Calculations on the reaction Ru(chd)(CO)2* + H2 → Ru(chd)(CO)(H2)* + CO on amorphous HfO2 with 6.7 OH per nm², carrying the product of Ru(chd)(CO)3 → Ru(chd)(CO)2* + CO (1.19 nm² cell, gas at 10 Pa) with transition-state theory on HSE06-D3(BJ)//r²SCAN+rVV10 (remark: not checked against measurements; one patch of a glass that a learned potential made; with estimated vibrations) yield a log10 of the forward rate constant from the adsorbed state (s⁻¹) at 250 °C of -2.7.